First-principles data

When MnSe$_{2}$ (manganese selenide) [P-3m1, No. 164] (all spins aligned parallel) is calculated with rev-vdW-DF2, the net magnetization is 0.91 μ_B/atom. Measurements on MnSe2 (P-3m1) find a saturation moment per atom of 1.3 μB (monolayer, film, approximate, MBE-grown on GaSe-seeded GaAs). When FePd$_{2}$Ni intermetallic [P2/m, No. 10] (pressurized to 8 GPa) is calculated with MN15-L, the net magnetization is 1.15 μ_B/atom. We ran HSE03 on CeSn intermetallic [I4$_{1}$/amd, No. 141] (remark: doubtful: the run may have ended in a false, metastable or unconverged electronic or spin state) and found that its net magnetization is 0.56 μ_B/atom. When Y$_{3}$Ni$_{2}$MnAl$_{3}$ intermetallic [P-62m, No. 189] ((0001) biaxial strain, ε = -0.75%) is calculated with DFT-PBEsol, the net magnetization is 0.33 μ_B/atom. We ran DFT (LDA) on Ti$_{3}$Au$_{5}$ intermetallic [P4/mmm, No. 123] and found that its net magnetization is 0.00 μ_B/atom. When Co$_{6}$Al intermetallic [R-3, No. 148] (pressurized to 6 GPa) is calculated with DFT-r2SCAN, the net magnetization is 1.54 μ_B/atom. When Mn$_{3}$Cu$_{2}$Cd$_{3}$ intermetallic [Immm, No. 71] is calculated with TM, the net magnetization is 1.44 μ_B/atom. When Co$_{2}$CuAl$_{4}$ intermetallic [C2/m, No. 12] is calculated with DFT-PBEsol, the net magnetization is 0.10 μ_B/atom. We ran PBE+U on Gd$_{3}$Cu$_{8}$Ga$_{4}$ intermetallic [P6$_{3}$mc, No. 186] and found that its net magnetization is 1.50 μ_B/atom. We ran DFT-HSE06 on Mn$_{2}$Fe$_{3}$Pt$_{2}$Co intermetallic [Pmm2, No. 25] and found that its net magnetization is 2.52 μ_B/atom. When Fe2V3CGe3 [P63/mcm] is calculated with DFT-PBE, the net magnetization is 0.00 μ_B/atom. When Ca2MnSbO6 [C2/m] (+3.6% shear strain between [001] and [010]) is calculated with AK13 (remark: not the ground state), the net magnetization is 0.40 μ_B/atom. We ran PBEsol+SOC on SrMnSO$_{6}$ [P312, No. 149] and found that its net magnetization is 0.33 μ_B/atom. We ran HSE06+D3(BJ) on GeTiSe$_{3}$ [R-3, No. 148] (pressurized to 1.5 GPa) (remark: doubtful: a missing or small moment may come from starting with too little spin, or none) and found that its net magnetization is 0.00 μ_B/atom. We ran DFT-PBEsol on CsTiSe$_{2}$ (cesium titanium selenide) [C2/c, No. 15] (-3% biaxial strain parallel to (100), zero out-of-plane strain) and found that its net magnetization is 0.25 μ_B/atom. We ran optPBE-vdW on Mn$_{2}$Pd$_{3}$Ni intermetallic [C2/m, No. 12] and found that its net magnetization is 1.54 μ_B/atom. We ran MS0 on CrV$_{2}$MoO$_{6}$ (chromium vanadium molybdenum oxide) [R3, No. 146] (-2.4% biaxial strain parallel to (0001), zero out-of-plane strain) (remark: doubtful) and found that its net magnetization is 0.01 μ_B/atom. When Fe$_{5}$Ru$_{4}$Si$_{3}$ (iron ruthenium silicide) [Imm2, No. 44] is calculated with DFT-r2SCAN, the net magnetization is 1.23 μ_B/atom. We ran DFT-PBEsol on CuZrF$_{6}$ (copper zirconium fluoride) [P-31c, No. 163] and found that its net magnetization is 0.12 μ_B/atom. When RuLaBa₂O₆ [R3̄] (-0.8% uniaxial strain parallel to [11̄00]) is calculated with DFT-PBEsol, the net magnetization is 0.30 μ_B/atom. We ran DFT-r2SCAN on PbMn₂YSi [I4mm] (fixed YMn₂GeSi cell) and found that its net magnetization is 0.83 μ_B/atom. When Sc4ZrFe5 [P4/mmm] (at 4 GPa) is calculated with MS-PBEl, the net magnetization is 0.38 μ_B/atom. We ran DFT-PBEsol on Ca2MnS3 [C2/m] (at 2 GPa) and found that its net magnetization is 0.00 μ_B/atom. When Ca$_{2}$FeN$_{2}$ (calcium iron nitride) [C2/m, No. 12] is calculated with DFT-PBEsol (remark: not the ground state), the net magnetization is 0.39 μ_B/atom. When Ru$_{2}$Ir$_{9}$Co intermetallic [P4/mmm, No. 123] (+1% biaxial strain parallel to (100), zero out-of-plane strain) is calculated with DFT-r2SCAN (remark: doubtful), the net magnetization is 0.18 μ_B/atom. We ran DFT (LDA) on cubic CoO [Fm-3m, No. 225] ((110) biaxial strain, ε = -1.6%) (remark: not the ground state) and found that its net magnetization is 1.20 μ_B/atom. When HfMnSe$_{4}$ (hafnium manganese selenide) [C2/m, No. 12] is calculated with DFT-HSE06, the net magnetization is 0.50 μ_B/atom. When VMn$_{2}$Al$_{5}$ intermetallic [I4/mmm, No. 139] is calculated with optB86b-vdW, the net magnetization is 0.51 μ_B/atom. We ran TM on AlB2-type CrB$_{2}$ and found that its net magnetization is 0.50 μ_B/atom. We ran DFT-PBEsol on Fe$_{5}$Co$_{6}$Ga intermetallic [Cmmm, No. 65] and found that its net magnetization is 1.93 μ_B/atom. We ran DFT-r2SCAN on Ti$_{2}$MnCoSb$_{2}$ (titanium manganese cobalt antimonide) [R3m, No. 160] (remark: doubtful) and found that its net magnetization is 0.32 μ_B/atom. When CoPt$_{6}$In intermetallic [P4/mmm, No. 123] is calculated with optB88-vdW+SOC (remark: not the ground state), the net magnetization is 0.35 μ_B/atom.